Calculated properties

According to a mean-field microkinetic model on RPBE//rev-vdW-DF2 (worse than guessing on published processes), Ni(Me-amd)2/SiH4 thermal ALD of NiSi on Ni/Si-terminated NiSi(010) (b < a < c setting) (doses: 10 Pa for 2 s then 100 Pa for 10 s, with 5 s purges, Me-amd: N,N'-dimethylacetamidinate) (remark: this model missed its lab check; may include a sideways shift of the top layer, which this method favours; growth from the precursor alone may be false; the precursor already loosens a ligand as it lands; the model has no sink for the precursor's carbon, so any that stays limits growth; saturation is unsure, as dense layers rebuild the surface; unlimited, CVD-like growth from an endless supply of gas, off the film's composition, with solid C favoured; the amount may depend on the film's assumed reach) has a net Ni growth per cycle (300 °C) of 260 atoms/nm² and a net Si growth per cycle (300 °C) of 410 atoms/nm².
According to a mean-field microkinetic model on optB88-vdW//rev-vdW-DF2 (worse than guessing on published processes), thermal ALD of Ni on Ni(111) from Ni(EtCp)2, then H2O2 (doses: 10 Pa for 2 s then 100 Pa for 10 s, with 5 s purges) (remark: this model missed its lab check; the model has no sink for the precursor's carbon, so any that stays limits growth; self-limited growth, with solid C favoured) has a net Ni growth per cycle (200 °C) of 1.5 atoms/nm².
According to a mean-field microkinetic model on rev-vdW-DF2 (worse than guessing on published processes), thermal ALD of Ni2Si on Ni-terminated δ-Ni2Si(100) (axes b < a < c) from Ni(PF3)4, then SiHCl3, then H2 (doses: 10 Pa for 2 s then 100 Pa for 10 s then 100 Pa for 10 s, with 5 s purges) (remark: this model missed its lab check; growth from the precursor alone may be false; unlimited, CVD-like growth from an endless supply of gas; not yet steady) has a net Ni growth per cycle (100 °C) of 0.67 atoms/nm², a net Si growth per cycle (100 °C) of 0.34 atoms/nm², a net Ni growth per cycle (200 °C) of 0.49 atoms/nm², a net Si growth per cycle (200 °C) of 0.35 atoms/nm², a net Ni growth per cycle (300 °C) of 0.48 atoms/nm² and a net Si growth per cycle (300 °C) of 0.24 atoms/nm².
At the level of a mean-field microkinetic model on r²SCAN+rVV10//rev-vdW-DF2 (worse than guessing on published processes), the thermal ALD cycle for NiSi2 on the Si-terminated (111) face of NiSi2 (first half-cycle Ni(acac)2, second half-cycle SiH2Cl2) (doses: 10 Pa for 2 s then 100 Pa for 10 s, with 5 s purges, acac: acetylacetonate) (remark: this model missed its lab check; the model has no sink for the precursor's carbon, so any that stays limits growth; some by-products' volatility is assumed; saturation is unsure, as dense layers rebuild the surface; no growth of NiSi2, with solid SiO2 favoured; that may be false, as this functional puts deposition too far uphill) shows a net Ni growth per cycle (200 °C) of 0.00 atoms/nm², a net Si growth per cycle (200 °C) of 0.00 atoms/nm², a net Ni growth per cycle (300 °C) of 0.00 atoms/nm² and a net Si growth per cycle (300 °C) of 0.0080 atoms/nm².